First-principles data

Crystal; Space group; System; Functional; Result
orthorhombic WFeCo2P2; Pmc2_1, orthorhombic; -4.5% biaxial strain in the (001) plane; DFT (PBE); "distance from Co to its farthest first-shell neighbor 2.308 Å; ε_zz (z normal to the (001) plane) 5.521 %"
Sc2InGaO6; P-3m1; +1% biaxial strain in the (0001) plane; DFT (PBEsol); cell volume per atom 12.3 Å³/atom
Li2FeMn3O8; R3m; -; MACE-MPA-0 (machine-learned potential); cell volume per atom 10.5 Å³/atom
monoclinic HfZr2TiO8; Pm, monoclinic; -3% biaxial strain in the (001) plane; DFT (PBEsol); cell volume per atom 19.3 Å³/atom